First-principles data

formula & symmetry & system & lab value & method & remark & static dielectric constant ε$_{0}$ \\
\hline
ScHfSbO6 & P312 & - & - & r2SCAN meta-GGA & - & 18.9 \\
monoclinic Mg1 O3 Si1 & #11 & - & Mg1 O3 Si1 (phase not stated): static permittivity 6 (ceramic, at 1 MHz) & DFT-LDA & - & 6.0 \\
monoclinic ordered AlP$_{0.6}$As$_{0.4}$ & #8 & at 2 GPa & - & r2SCAN meta-GGA & - & 9.7 \\
orthorhombic Na1 S1 Se1 Y1 & #65 & - & - & DFT (PBEsol) & - & 27.6 \\
cubic strontium lead oxide Sr$_{6}$PbO$_{8}$ & #225 & - & - & DFT (PBEsol) & - & 14.2 \\
tetragonal beta-Bi$_{2}$O$_{3}$ & - & - & Bi2O3 (P21/c): static permittivity 40 & r2SCAN meta-GGA & - & 34.2 \\
tetragonal Ag2 S4 Si1 Zn1 & #82 & - & - & r2SCAN+D3(BJ)-ATM & - & 8.5 \\
monoclinic lanthanum gold sulfide LaAuS$_{3}$ & #11 & - & - & DFT (PBEsol) & doubtful & 14.1 \\